Computed values

| crystal | space group | case | theory | remark | result | experimental value |
|---|---|---|---|---|---|---|
| AuMg6Sb | Amm2, #38 | - | PET-OMat-S (machine-learned potential) | - | average volume per atom 22.1 Å3/atom | - |
| Co2RuSi6 | P-3m1, #164 | - | DFT-r2SCAN | doubtful: it includes the strain energy of another functional's geometry | E_f -0.36 eV/atom | - |
| CdLi6Tl5 | P3m1, #156 | - | DFT-PBEsol | - | E_f -0.23 eV/atom | - |
| NaInS2 | R-3m | +1% biaxial strain in the (0001) plane | DFT-PBEsol | - | calculated E_gap 1.82 eV | unstrained NaInS2 (R-3m): band gap = 2.3 eV |